DFT results

formula  symmetry  case  method  remark  isotropic ²⁷Al HFCC [MHz]  ²⁷Al anisotropic hyperfine constant b (A∥ = a + 2b) [MHz]
wurtzite AlN  P63mc  Mg on Al's site next to a vacancy of Al, charge 0, spin 1, about Cs symmetry, nucleus: Al with 4 N at 1.87 to 1.88 Å, 5.11 Å from the atom with the most spin, mean of 2 alike  DD-PBE0 on HSE06 geometries  the ground state is unsure; may be spin-contaminated; the isotropic part lacks core polarization  -14.4  0.68